compound & symmetry & system & theory & remark & result \\
\hline
CuBe & Pm$\bar{3}$m & tensile loading in the [110] direction, uniaxial stress state & DFT (r2SCAN) & - & [001] lateral strain at a longitudinal tensile strain of 1% -0.7 %; [001] lateral strain at a longitudinal tensile strain of 2.5% -1.8 %; [001] lateral strain at a longitudinal tensile strain of 5% -3.1 % \\
bare RuAl(110) & - & ordered monolayer of the carboxylic acid C7H5F9O2 (R-COOH → RCOO* + ½ H2, R = 1H,1H,2H,2H-perfluorohexyl), 3.19 molecules per nm², 2 per cell & BEEF-vdW on rev-vdW-DF2 geometries & not checked against measurements; r2SCAN+rVV10's magnetism here may be an artefact & per-molecule reaction energy ΔE$_{r}$ (from the uncoated surface and gaseous reactant, ΔE$_{r}$ < 0 favorable) -1.52 eV; WF of the uncoated surface 4.91 eV \\
bare monoclinic HfO2(001) & - & C atom (bonded to 3 H and C, and to Hf of the surface; one of 2 alike) of intact adsorbed ZnEt2, coverage 0.95 per nm² & r²SCAN on r²SCAN+rVV10 geometries & the surface is metastable, as it has a lower form & Bader charge on C in the ground state 0.04 e; C Bader charge (core-hole state, incl. hole charge) -1.05 e; number of electrons gained by the adsorbate on core-hole formation from Bader analysis, which overestimates the charge transfer 0.17 \\
adsorbate-free GaN(10$\bar{1}$0) & - & reaction NH3(g) → NH2* + H* (dissociative adsorption; NH2 goes to the B atom and H to the N atom) at two bonded surface atoms (bare B and bare N), surface cell area 1.32 nm² & HSE06-D3(BJ)//r²SCAN+rVV10 & r2SCAN+rVV10 missed its lab check on barriers; a higher saddle may lie on the way; the adsorbed state is at another site & ΔE‡ (from the adsorbed state) 1.76 eV \\
HfZrO$_{4}$ (HZO) & Pc & Si$_{\mathrm{Hf}}$–W$_{\mathrm{Hf}}$ pair, polar orthorhombic phase, Hf and Zr in alternate (001) planes, charge -1, spin 3/2, about C1 symmetry, nucleus: W with 6 O at 2.06 to 2.18 Å, part of the defect and with the most spin & hybrid DFT (HSE06) & transition-metal guests' couplings missed their lab check; much of the isotropic part may be the PAW potential's error; the PAW potential made test molecules' isotropic parts too large; the orbital term is left out, and may be large; the isotropic part lacks core polarization; in a test radical the isotropic part was over 25% off the all-electron value & principal ¹⁸³W hyperfine coupling constant (smallest in magnitude) -123 MHz; tungsten-183 principal hyperfine parameter (middle by magnitude) -128 MHz; tungsten-183 hyperfine interaction tensor eigenvalue of greatest magnitude -133 MHz \\
a-In–Ga–Zn–O with cation ratio In:Ga:Zn = 1:1:4 & - & O atom (bonded to 1 Ga and 3 Zn; 3.06 Å from the defect) at interstitial H (charge -1; as H on metal; nearest metals Zn at 1.6 Å, Zn at 1.8 Å, Zn at 2.7 Å, Zn at 3.0 Å and Ga at 3.1 Å) & LAK on r²SCAN geometries & such values missed their lab check; a learned potential made the glass; usually not the lowest form at this charge & C_Q(¹⁷O) 3.02 MHz \\
4H-silicon carbide & - & complex formed by Cl on the C site and vanadium on the Si site, on the quasi-cubic site of C and the quasi-cubic site of Si, net spin 1 μB at charge +3 and 2 μB at charge +2 & DFT (r2SCAN) & this method missed its lab check & (+3/+2) thermodynamic transition level above the valence band edge 0.41 eV; (+3/+2) thermodynamic transition level below the conduction band edge 2.20 eV \\
VC (vanadium carbide) & Fm$\bar{3}$m & migration of the B interstitial, p(B$_{2}$H$_{6}$) = p(H$_{2}$) = 1 bar, assuming a dilute solution and no compound formation & PBEsol + harmonic transition-state theory on rescaled r²SCAN geometries and vibrations & not checked against measurements; run without spin, though r2SCAN would give the crystal moments; beyond the dilute limit, so only a formal value & log₁₀ of the permeability Φ (atoms m⁻¹ s⁻¹) at 800 °C 9.0 \\
Ru$_{2}$Al$_{3}$ & I4/mmm & point defect Ar$_{\mathrm{i}}$, lowest-energy site, Ar coordinated by 2 Al and 4 Ru, host Al atoms pushed off their lattice sites, referenced to Ar gas & PBEsol on rescaled r²SCAN geometries & not checked against measurements; the small cell strains the interstitial, raising its energy & E$_{sol}$ (no ZPE) 10.49 eV; ZPE-corrected solution energy (ZPE from r2SCAN) 10.53 eV \\
the reaction SiCl3F* → SiCl3* + F* on Si-terminated HfSi(210) (axes b < c < a) & - & - & optB88-vdW//rev-vdW-DF2 & not checked against measurements & surface reaction energy ΔE, each adsorbate in its own cell -1.82 eV \\
HfO$_{2}$:La (Pca2₁, 6.25% cation-site substitution, 1.56% of O sites vacant for charge balance) & - & -3% biaxially strained (001) film, disorder represented by a single Hf$_{30}$La$_{2}$O$_{63}$ SQS, concerted polarization flip along the tetragonal pathway & DFT (r2SCAN) & not checked against measurements; the tetragonal structure is distorted & polarisation switching barrier 82.6 meV per formula unit; end-point energy difference of the switching path (final minus initial) at fixed dopant arrangement 56.7 meV per formula unit; P$_{s}$ along c (ΔP/2) 55.0 μC cm⁻² \\
C on O's site with added H near the interface of amorphous Al2O3 on amorphous InGaZn4O7 & - & 0.3 Å into the amorphous Al2O3 from interface 1 & hybrid DFT (HSE06) & one site in one model; includes a wider rearrangement of the stack; not checked against measurements & binding energy (positive if bound) relative to interstitial H 6.9 Å into the amorphous InGaZn$_{4}$O$_{7}$, Fermi level at the CBM of amorphous InGaZn$_{4}$O$_{7}$ 0.01 eV \\
an SnS-type monolayer of SnSiSeTe (Si and Se above, Sn and Te below) & - & in a form with the cell's two metals shifted opposite ways, on the polar form's lattice & DFT (r2SCAN) & not checked against measurements; the gap closes away from the polar form, so it's sensitive to the k-mesh & relative energy (polar phase set to zero) 207.32 meV per 4-atom cell \\
gaseous NiMe2(cod)⁺ & - & doublet, rearranged, cation of: (1,5-cyclooctadiene)dimethylnickel & ωB97X-D3(BJ) & - & zero-point vibrational energy 7.087 eV \\
diamond cubic Si & Fd-3m & Au on Si's site next to interstitial Li, charge +1, spin 3/2, about C3v symmetry & hybrid DFT (HSE06) & the ground state is unsure & total spin-up minus spin-down population of the Au atoms 0.46 electrons; total spin-up minus spin-down population of the Li atoms 0.07 electrons; total spin-up minus spin-down population of the Si atoms 2.47 electrons \\
reaction IrCp(CO)2* → Ir(cyclo[CCHCHCHCH])(CO)2* + H* on Ir(111) precovered with 1.9 (Cp) per nm² & - & 1.61 nm² surface supercell & harmonic transition-state theory on r²SCAN+rVV10//rev-vdW-DF2 & the same calculation in rev-vdW-DF2 missed its lab check on clean surfaces' barriers; an adsorbate's ring lies on the surface, and has nearly left its metal; the layer has a lower arrangement that the search missed; may be too fast, as any rise to the separated fragments isn't counted & log10(k$_{f}$/s⁻¹) at 200 °C 9.0; log10(k$_{f}$/s⁻¹) at 300 °C 9.8; log10(k$_{f}$/s⁻¹) at 400 °C 10.4 \\
the reaction CH3CH(CH3)OH* → CH3CH(CH3)O* + H* on Ru(0001) precovered with 9.8 CO per nm² & - & 1.02 nm² cell & optB88-vdW//rev-vdW-DF2 & the same calculation in rev-vdW-DF2 missed its lab check on clean surfaces' barriers; the barrier may be too high, as the path starts above the reactants' lowest state & activation barrier relative to the adsorbed reactant 1.07 eV; ΔΔE_TS (covered − clean, each vs. gas phase) 0.12 eV \\
FSG (SiOF) with 7 at.% F (modeled as Si$_{36}$F$_{8}$O$_{68}$) & - & one HCl molecule, at one cell's bottleneck, in a ring of 10 Si and 10 O atoms, centred 1.74 Å from the nearest atom of the undisturbed glass, closest contact H to O 1.82 Å & transition-state theory on r²SCAN+rVV10 & not checked against measurements; the glass is a bond-switching model; uncertain by an order of magnitude or more; a real film may be far more permeable & common logarithm of that cell's permeation coefficient in mol/(m s Pa) for a dilute gas at 200 °C -26.7; common logarithm of that cell's permeation coefficient in mol/(m s Pa) for a dilute gas at 400 °C -23.3; common logarithm of that cell's permeation coefficient in mol/(m s Pa) for a dilute gas at 900 °C -19.7 \\
TiAl$_{3}$ (titanium trialuminide) & I4/mmm & Ar bound to the Al vacancy, symmetry-distinct Al site of lowest energy, 4 Ar–Ti and 8 Ar–Al contacts & RPBE on rescaled r²SCAN geometries & not checked against measurements; the lowest interstitial has a host atom off its site, which may take a high barrier to reach; in the undisturbed crystal it would dissolve less, bind to vacancies much more strongly and perhaps move faster & interstitial Ar–vacancy binding energy without zero-point correction (positive = attractive) 4.32 eV; Ar–vacancy binding energy (relative to interstitial Ar, positive for attraction, with r2SCAN ZPE correction) 4.32 eV \\
Si$_{2}$H$_{6}$* dissociation to 2 SiH$_{3}$* on the Si termination of Mo$_{3}$Si(110), precovered with 7.4 Br per nm² & - & 1.35 nm² surface supercell & RPBE//rev-vdW-DF2 & the saddle has no imaginary mode on a rigid slab; the layer rearranges into a higher form than its reference, and a lower one may exist; the saddle is mainly another motion than the bond's breaking; the reactant is unbound in this method, so this means little & activation barrier relative to the adsorbed reactant 4.58 eV \\
Ta$_{4}$N$_{3}$ & I4/mmm & point defect Cr$_{\mathrm{i}}$, NaCl-derived structure with ordered structural vacancies & optB86b-vdW on r²SCAN geometries & not checked against measurements & E$_{sol}$(Cr) vs. bulk Cr 5.70 eV \\
an extra Pt atom in amorphous Ta39Al14N47 & - & relaxed from the largest voids, mean over sites & DFT (r2SCAN) & this method missed its lab check; a learned potential made the glass; other atoms move most in some hops; single hops understate the barrier to diffusion & energy barrier of the most facile single hop 2.35 eV \\
α-aluminum oxide & R$\bar{3}$c & Ge$_{\mathrm{Al}}$–Hf$_{\mathrm{Al}}$ pair, charge -1, spin 1/2, about C3 symmetry, nucleus: Al with 6 O at 1.86 to 1.99 Å, 3.33 Å from the atom with the most spin & PBEsol on HSE06 geometries & - & aluminum-27 nuclear quadrupole coupling eQV_zz/h 2.33 MHz; net spin within the atom's Voronoi cell 0.011 electrons \\
zincblende zinc sulphide & F$\bar{4}$3m & point defect Pb$_{\mathrm{Zn}}$ & G0W0 from r²SCAN + r²SCAN relaxation energies & spin-orbit coupling matters here, and is left out; the host's gap may be too narrow; not converged with the cell's size; not checked against measurements & (+2/+1) thermodynamic transition level above the valence band edge 0.75 eV; (+1/0) thermodynamic transition level above the valence band edge 1.36 eV \\
an O vacancy with added H near the interface of amorphous SiO2 on monolayer MoS2 & - & 1.8 Å into the amorphous SiO2 from interface 1 & HSE06+D3(BJ) & one site in one model; the passivant doesn't stay bonded at the defect; this method missed its lab check & isotropic hyperfine coupling constant A$_{iso}$ of the 95Mo nucleus with the most spin density, charge state +2 55.1 MHz \\
amorphous In-Ga oxide (In:Ga = 1:2) & - & O atom (neighbours Ga at 1.86 Å (which has 4 O), Ga at 1.89 Å (4 O), In at 2.17 Å (6 O)), defect-free, quenched sample 7, 1 eV broadening, energy scale calibrated to ZnO's measured peak & LAK with a full core hole on r²SCAN geometries & not checked against measurements; a learned potential made the glass & X-ray absorption cross-section σ at O K-edge peak 1 of 3 1.21 Mb; σ$_{abs}$ at O K-edge peak 2 of 3 0.79 Mb; O K-edge XAS peak height (absolute cross section, 3rd of 3 peaks) 0.88 Mb \\
scission of the In-O bond of In(OH)$_{2}$(H$_{2}$O)-OSn(OH)$_{3}$ by HF in aqueous medium, with In(OH)$_{2}$(H$_{2}$O)-OSn(OH)$_{3}$ a cluster model of an oxide of In, Ga, Zn or Sn such as IGZO or ITO & - & microsolvated by 3 extra waters, 1 mol/L etchant, metal binds the entering ligand first & r²SCAN-D4/SMD//B3LYP-D4 & this method missed its lab check; a structure keeps a stray imaginary mode; includes the metal's uptake of water; the metal may hold too few waters; forms with a further bridge, which can be much lower, were left out & ΔG of the product complex vs. separated reactants (25 °C) -97.0 kJ/mol \\
pristine Al(111) & - & ordered monolayer of the sulfonic acid C8H18O3S (R-SO3H → RSO3* + ½ H2, R = octyl), areal density 4.84 nm⁻², 1-molecule supercell & BEEF-vdW on rev-vdW-DF2 geometries & not checked against measurements; a thicker slab binds a little more weakly & per-molecule reaction energy ΔE$_{r}$ (from the uncoated surface and gaseous reactant, ΔE$_{r}$ < 0 favorable) -2.21 eV \\
elementary step SiCl$_{3}$OCH(CH$_{2}$N(CH$_{3}$)$_{2}$)(CH$_{3}$)* → Cl* + SiCl$_{2}$OCH(CH$_{2}$N(CH$_{3}$)$_{2}$)(CH$_{3}$)* on Ni/Si-terminated NiSi(010), axis setting b < a < c & - & - & rev-vdW-DF2 & not checked against measurements; the surface itself rearranges & surface reaction energy ΔE, each adsorbate in its own cell -1.37 eV \\
MgO (magnesium oxide) & Fm$\bar{3}$m & point defect Mn$_{\mathrm{Mg}}$, total spin moment of 3 μB in the +2 charge state and 4 μB in the +1 charge state & DFT (r2SCAN) & such energies were too low in their lab check & E$_{em}$ for electron capture at q = +2 (vertical, if radiative) 2.71 eV; E$_{abs}$ for electron photoemission to the conduction band from q = +1 (vertical) 5.68 eV; vertical optical ionization energy, hole to the valence band, initial charge state +2 2.98 eV \\
interstitial B near the interface of HfO2/SiO2 on Si(001) (model 2) & - & 0.0 Å into the amorphous SiO2 from interface 3, the second interface of SiO2 with HfO2, bonded to 2 O at charge +3, bonded to 2 Hf + 1 O at charge -1 & hybrid DFT (HSE06) & one site in one model; a little of the charge lies in the stack's own bands; has a partly filled orbital & net spin moment, q = -1 0.00 Bohr magnetons; shortest bond distance from the B atom, to a neighbouring O, charge state -1 1.388 angstrom; IAO charge of the B atom, charge state -1 -0.31 e; Hirshfeld spin population of the most spin-polarized atom, B, charge state -1 0.10 Bohr magnetons \\
POF3 adsorbed on Pt(111) & - & - & r²SCAN+rVV10//rev-vdW-DF2 & the same calculation in rev-vdW-DF2 missed its lab check on binding energies & adsorption free energy in the harmonic approximation at 200 °C and 10 Pa 0.67 eV; adsorption free energy in the harmonic approximation at 300 °C and 10 Pa 0.89 eV; adsorption free energy in the harmonic approximation at 400 °C and 10 Pa 1.10 eV \\